DFT results

## gas-phase dissociative ionization e⁻ + BCl2(SMe) → BCl(SMe)⁺ + Cl + 2 e⁻
B2GP-PLYP-D3(BJ)//ωB97X-D3(BJ) results
remark: not checked against measurements
thermochemical threshold energy at 0 K: 11.81 eV

## electron-induced loss of a singly charged bromine cation from gas-phase NbBr$_{4}$ leaving neutral NbBr$_{3}$ and 2 free electrons
B2GP-PLYP-D3(BJ)//ωB97X-D3(BJ) results
remark: not checked against measurements
thermochemical threshold energy at 0 K: 15.34 eV

## gas-phase dissociative electron attachment e⁻ + MoO2(NEtMe) → MoO2⁻ + NEtMe
B2GP-PLYP-D3(BJ)//ωB97X-D3(BJ) results
remark: not checked against measurements
thermochemical threshold energy at 0 K: 2.15 eV

## electron-induced loss of a singly charged nitrogen cation from gas-phase CH$_{2}$CN leaving neutral CH$_{2}$C and 2 free electrons, parent molecule: cyanomethyl radical
CCSD(T)//ωB97X-D3(BJ) results
remark: not checked against measurements
thermochemical threshold energy at 0 K: 20.79 eV

## the gas-phase dissociative electron attachment e⁻ + TaH2Cl2 → TaH2Cl⁻ + Cl
CCSD(T)//ωB97X-D3(BJ) results
remark: not checked against measurements; a ground state's spin is unsure
thermochemical threshold energy at 0 K: 3.97 eV

## the gas-phase dissociative ionization e⁻ + HCHO → HCO + H⁺ + 2 e⁻
CCSD(T)//ωB97X-D3(BJ) results
remark: not checked against measurements
thermochemical threshold energy at 0 K: 17.33 eV

## gas-phase dissociative ionization e⁻ + Hf(SiMe3)(OMe)3 → Hf(OMe)3 + SiMe3⁺ + 2 e⁻
r2SCAN-D4//ωB97X-D3(BJ) results
remark: not checked against measurements
thermochemical threshold energy at 0 K: 8.87 eV

## gas-phase dissociative electron attachment e⁻ + BMe(OEt) → BMe + OEt⁻
CCSD(T)//ωB97X-D3(BJ) results
remark: not checked against measurements
thermochemical threshold energy at 0 K: 2.94 eV

## gas-phase dissociative electron attachment e⁻ + ZrMe(OMe) → Zr(OMe) + CH3⁻
r2SCAN-D4//ωB97X-D3(BJ) results
remark: not checked against measurements; a ground state's spin is unsure
thermochemical threshold energy at 0 K: 2.99 eV

## gas-phase ion-pair formation e⁻ + SnMeI → SnMe⁺ + I⁻ + e⁻
CCSD(T)//ωB97X-D3(BJ) results
remark: not checked against measurements
thermochemical threshold energy at 0 K: 6.58 eV

## gas-phase dissociative ionization e⁻ + AlH(OMe) → Al(OMe) + H⁺ + 2 e⁻
r2SCAN-D4//ωB97X-D3(BJ) results
remark: not checked against measurements
thermochemical threshold energy at 0 K: 15.26 eV

## gas-phase ion-pair formation e⁻ + SeMe(SiH3) → Se(SiH3)⁻ + CH3⁺ + e⁻
PBE0-D3(BJ)//ωB97X-D3(BJ) results
remark: not checked against measurements
thermochemical threshold energy at 0 K: 10.01 eV